Calculated properties

Within r2SCAN+rVV10, Cl substituting for Si at the coincidence interface of Si-terminated CoSi2(111) with two sheets of graphene (a single solute atom per 1.10 nm², 3:7 in-plane cell ratio, misoriented by 10.9°, graphene strained 0.1%/0.1%) (remark: the same calculation in r2SCAN missed its lab check; an idealized interface, with no sites tried inside the graphene) is found to have a ΔW_sep per solute atom (Rice-Wang), solute on the CoSi₂ fracture surface, negative for embrittlement of -0.14 eV and a ΔW_sep/A, solute on the CoSi₂ fracture surface of -0.02 J m-2. Within RPBE//rev-vdW-DF2, the reaction Ru(Me-amd)2(CO)2* → Ru(Me-amd)2(CO)* + CO* on Ru(10-15) (Me-amd: N,N'-dimethylacetamidinate) (remark: DFT didn't follow the whole path) is found to have an activation energy (Ea) relative to the adsorbed reactant state of 0.49 eV and an ETS relative to the gas-phase reactant of -1.39 eV. Within r2SCAN with HSE06 band edges, P in an interstitial position in monoclinic ScAl₇N₈ (space group Cm, #8) (alloy with an ordered atomic arrangement) (remark: a lower state may be missing) is found to have a ZPL position for hole capture by a center of charge -1 of 3.66 eV, a relaxation energy for hole capture in charge state -1 of 1.39 eV and a photoluminescence linewidth at 300 K for recombination of a valence-band hole with the defect in charge state -1 of 0.70 eV. An O atom (bonded to 2 In and 1 Zn at 1.93 to 2.06 Å) in InGaZnO₄ quenched into the amorphous state at 3 K ps⁻¹ (quenched sample no. 1, free of defects) was studied in LAK on r2SCAN geometries (remark: such values missed their lab check; a learned potential made the glass), where its ¹⁷O NMR quadrupolar coupling parameter C_Q equals 4.64 MHz. Within HSE06+rVV10 on r2SCAN+rVV10 geometries, one Bi atom on free-standing graphene with a trivacancy (remark: not checked against measurements; leaving the opening costs more) is found to have a penetration barrier through the sheet from the landing site of 2.61 eV. An ordered monolayer of the thiol C11H24S (R-SH → RS* + ½ H2, R = undecyl) on bare W(110) (3.54 molecules per nm², 1 per cell) was studied in BEEF-vdW on rev-vdW-DF2 geometries (remark: this kind of calculation missed its lab check; such changes were mostly too negative), where its coating-induced work function change equals -1.65 eV. the intermediate in the aqueous oxidation of the Si-Si bond of SiH2(OH)-Si(SiH3)3 (a cluster model of silicon) by HO2⁻ (3 further explicit waters, etchant at 1 mol/L, multistep oxidation; at this point: adduct) was studied in ωB97M-V/SMD//B3LYP-D4, where its Si-Si WBO (bond to leaving group) equals 0.87, its IAO atomic charge at the Si centre equals 0.94 e and its IAO charge on the leaving Si equals -0.25 e. Within PBEsol on HSE06 geometries, an O vacancy with added 2 H (charge +2; 0.9 Å into the amorphous InGa3Zn2O8 from the interface; nearest its centre are H at 1.0 Å, H at 1.4 Å and O at 2.0 Å) in a stack of a-Al₂O₃ on a-InGa₃Zn₂O₈ (remark: atoms' shifts narrowly missed their lab check; one small model of the interface; includes a wider rearrangement of the stack) is found to have an initial-state O 1s XPS shift produced by the defect at a single atomic site 4.1 Å from its center of 0.35 eV.